Computed values

Within r²SCAN, Fe_{Ni} (site 4 of 4) in Sn2Ni9Sb (P4/mmm, no. 123) (substitution level 1/36) is found to have a cell length a of 3.691 angstrom, a unit-cell parameter c of 11.09 angstrom, an avg. dopant–NN distance (12 neighbors) of 2.622 angstrom and a relative change in volume per atom of 0.399 %.
Within HSE, ordered AlAs0.2Sb0.8 (100) (Imm2, no. 44) (thickness t = 4.3 Å) is found to have an average nearest-neighbour interatomic distance of 2.530 angstrom, a slab thickness d between the centres of the outermost atoms of 2.953 angstrom and a shortest interatomic distance d_min of 2.392 angstrom.
Within DFT-LDA, PdFe15 (Pm-3m, no. 221) is found to have a DOS within ~0.4 eV of EF of 1.084 states/eV per atom, a DOS spin polarization near EF of 11.11 % and a largest single-site spin moment (m_max) of 2.187 μB.
Within rVV10, a freestanding sheet of WAg2Se4 (I-42m, no. 121) (1-layer) is found to have a hole effective mass (harmonic mean over directions) of 0.488 m_e.
Pd2TeSe6 (0001) (P-31m, no. 162) (thickness t = 4.8 Å) was studied in HSE, where its calculated minimum vertical band gap equals 0.935 eV.
Neutral V_{Cu} (next to 2 Ag, 5 Al and 5 Cu) in Al5Cu2Ag (Cm, no. 8) (supercell size: 24 atoms) was studied in AM05, where its DOS within ~0.4 eV of EF equals 0.304 states/eV per atom.
The (001) surface of Na6MgSn2 (C2/m) (9.2 Å film) was studied in r²SCAN, where its average nearest-neighbour interatomic distance equals 3.075 angstrom, its slab thickness d between the centres of the outermost atoms equals 6.626 angstrom and its shortest interatomic distance d_min equals 2.781 angstrom.
Within SOGGA, MgPd3P (P21/m) is found to have a DOS within ~0.2 eV of EF of 0.430 states/eV per atom.
Ni4SrP2 (100) (Cmmm, no. 65) (thickness t = 9.7 Å) was studied in WC, where its work function Φ equals 3.72 eV.
Within r²SCAN, Sb_{Sn} (next to 3 Ge and 1 Si) in SnGe4Si (Pm, no. 6) (substitution level 1/4) (remark: doubtful) is found to have a substitutional energy of 0.61 eV.
Within PBEsol+DMFT, CuTi2 (Fmmm, no. 69) is found to have a maximum PM-phase persistent d-shell moment of 0.091 μB, a highest instantaneous on-site magnetic moment of the d electrons of 1.673 μB and a QP mass enhancement of 1.128.
A neutral Ga-on-As antisite (site 4 of 4) in Ga3B5N4As4 (Cm) (32-atom cell) was studied in GGA-PBEsol, where its DOS within ~0.4 eV of EF equals 0.068 states/eV per atom.
Within r²SCAN, TlNdSe2 (R-3m, no. 166) (remark: not the ground state) is found to have an atomic volume of 30.9 Å³ per atom.
The (11-20) surface of Co3NiAl3 (R3m) (5.3 Å film) was studied in GGA-PBEsol, where its DOS within ~0.2 eV of EF equals 1.199 states/eV per atom, its DOS spin polarization near EF equals -59.45 % and its largest single-site spin moment (m_max) equals 1.581 μB.
Sb substituting for Se in a sheet of WMoS3Se (1 in 6) was studied in rev-vdW-DF2 (remark: doubtful: it includes the strain energy of another functional's geometry), where its substitutional energy equals 2.17 eV.
Within r²SCAN, Sb3O4Cl (P2/c, no. 13) is found to have a cell length a of 9.811 angstrom, a unit cell dimension b of 5.319 angstrom and a unit-cell parameter c of 5.643 angstrom.